Simulation summary

Calculations on tetragonal tungsten disilicide (WSi₂) in I4/mmm, #139 (C11b-type structure, under isotropic tensile stress) with r2SCAN (remark: past the first instability in r2SCAN) yield a min. W-Si distance at max. stress (neighbors defined at zero strain) of 2.87 Å, a longest W-Si distance at maximum stress among pairs that are neighbours in the undeformed lattice of 3.03 Å, a smallest silicon–silicon separation at maximum stress between atoms that were neighbours at zero strain of 2.68 Å and a maximum Si-Si distance at maximum stress among pairs that are neighbors at zero strain of 3.05 Å.